Simulation summary

- Ba2BiTaO6 (C2/m): HSE D_calc 8.055 g/cc, mean distance to the closest neighbouring atom 2.167 angstrom, cell length a 10.44 angstrom, lattice parameter b 6.037 angstrom, c 6.094 angstrom, β angle of the conventional unit cell 125.3 deg
- Fr₂AgScBr₂Cl₄ (I4/mmm): GGA-PBEsol Debye temperature ΘD from the average sound velocity 157.0 K
- Cs₂SnSe₃ (Cmcm): HSE D_calc 4.413 g/cc, mean distance to the closest neighbouring atom 2.951 angstrom, cell length a 13.43 angstrom, lattice parameter b 9.573 angstrom, c 7.275 angstrom, avg. NN distance at the Sn site (5 neighbors) 2.634 angstrom
- GaAl₂N₃ (I4/mmm), at 5 GPa: r²SCAN (remark: doubtful) κL along the c axis at room temperature 25.50 W/m·K
- NbNi₂Si₃ (P-4m2): SevenNet-l3i5 (machine-learned potential) polycrystalline shear modulus in the Voigt-Reuss-Hill approximation 36.49 GPa, Young's modulus E in the Hill approximation 101.9 GPa, elastic tensor component C11 223.5 GPa, elastic tensor component C12 146.1 GPa, elastic tensor component C13 131.2 GPa, elastic tensor component C33 204.1 GPa
- BeCdZn2S4 (R3m): r²SCAN formation energy -0.94 eV/atom
- KZn2AlO4 (I-42m): GGA-PBEsol bulk modulus B 108 GPa
- Cu₂CdSiS₂Te₂ (C2), +2% uniaxial strain along [001], other dimensions held: r²SCAN wavenumber of the lowest-lying optical phonon at the Brillouin zone centre (negative if imaginary) 53.24 cm-1
- Mg2Ge (P4/nmm): LDA (remark: doubtful: it includes the strain energy of another functional's geometry) formation energy -0.22 eV/atom; vs expt.: Mg2Ge (Fm-3m): formation enthalpy = -115 kJ/mol, or -0.3973 eV/atom (298 K, derived from thermodynamic data)
- InGa2Sb2As (Imm2): PET-OMAD-S (machine-learned potential) polycrystalline shear modulus in the Voigt-Reuss-Hill approximation 25.51 GPa, Young's modulus E in the Hill approximation 65.37 GPa, νH 0.281, Vickers hardness predicted by an empirical model 3.852 GPa, aggregate compressional wave velocity VP 3.871 km s⁻¹, isotropic aggregate VS 2.135 km s⁻¹
- ordered Sn₀.₂₅Ge₀.₃₇₅Si₀.₃₇₅ (Cmm2): LDA (remark: doubtful: it includes the strain energy of another functional's geometry) formation energy 0.08 eV/atom
- YCu₂Ge₂ (I4/mmm): LDA theoretical bandgap energy 0.00 eV
- BaLa₂Ru (R3m): r²SCAN (remark: doubtful) mean Fermi velocity ⟨vF⟩ 2.812 10⁵ m/s
- ZrPtGa (P6₃/mmc): GGA-PBEsol wavenumber of the lowest-lying optical phonon at the Brillouin zone centre (negative if imaginary) 65.50 cm-1
- M-type LuTaO₄ (C2/c): HSE06+BSE (remark: doubtful) ground-state direct-exciton binding energy 0.835 eV, index of refraction at 589 nm (excitons included) 2.192
- ordered In₀.₅Ga₀.₅P (C2/m): HSE average volume per atom 18.7 A^3/atom
- PbN₃Cl (P2₁/m), +0.8% uniaxial strain along [001]: GGA-PBEsol (remark: without LO-TO splitting) highest-frequency Γ mode without LO–TO splitting 2085 cm-1
- YNbO₄ (P2₁/c): GGA-PBEsol (remark: doubtful) electron effective mass m* 0.66 mₑ
- YHf₂N₃ (P-3m1): r²SCAN cell length a 3.263 angstrom, c 8.086 angstrom, D_calc 10.87 g/cc, mean distance to the closest neighbouring atom 2.280 angstrom, smallest first-neighbour distance of hafnium 2.241 angstrom, first-shell Hf bond distance (max.) 2.294 angstrom
- ZnGePAs (Cm): GGA-PBEsol DOS within ~0.4 eV of EF 0.104 states/eV per atom
- SiGe₅ (Imm2): GFN1-xTB (tight binding) wavenumber of the lowest-lying optical phonon at the Brillouin zone centre (negative if imaginary) 66.88 cm-1
- alpha-HgS: GW (G0W0@HSE06) theoretical bandgap energy 2.63 eV; vs expt.: band gap = 2.1 eV (red form)
- KLi₂SbSe₄ (I-42m): r²SCAN formation energy -0.96 eV/atom
- full-Heusler VRu₂Si, at 5 GPa: LAK (remark: not the ground state) net magnetization 0.25 μB/atom
- Na₆OTe₂ (P-3m1): PBEsol+D3(BJ) average ε∞ 5.082, orientationally averaged refractive index in the long-wavelength limit 2.254, ne − no 0.045
- AsFCl₂ (Cm), at 1.5 GPa: HSE06+D3(BJ) theoretical bandgap energy 4.62 eV
- SrCu₂O₃ (Pmmn), -1.5% uniaxial strain along [001], other dimensions held: MACE-MPA-0 (machine-learned potential) (remark: doubtful: the result may have an error that comes from the set-up or the analysis) wavenumber of the lowest-lying optical phonon at the Brillouin zone centre (negative if imaginary) 94.65 cm-1
- RhPt2Zn (Cmmm), -3% biaxial strain in the (001) plane: PET-OMat-S (machine-learned potential) total energy per atom referenced to zero strain 31.99 meV atom⁻¹, mean in-plane stress (negative in compression) -11.58 GPa
- Ca₂PdCuP₂ (P-6m2): HISS theoretical bandgap energy 0.00 eV
- CdGaAsO (R3m): r²SCAN wavenumber of the lowest-lying optical phonon at the Brillouin zone centre (negative if imaginary) 61.44 cm-1
- Sr2SbSnBi (P21/m): GGA-PBEsol wavenumber of the lowest-lying optical phonon at the Brillouin zone centre (negative if imaginary) 27.71 cm-1
- BeHg₃S₂Se₂ (Fmm2), -2% biaxial strain in the (001) plane: HSE average volume per atom 23.6 A^3/atom